Calculated properties

Compound & Symmetry & Theory & Lowest optical phonon frequency at Γ (imaginary shown as negative) [1/cm] \\
\hline
Ni$_7$Cu$_2$ & P-31m & r2SCAN meta-GGA & 118.5 \\